| Compound | Space group | System | Method | Volume [Å³/atom] |
|---|---|---|---|---|
| cubic K<sub>2</sub>RbBiCl<sub>6</sub> | Fm-3m | at 3 GPa | optB88-vdW | 33.4 |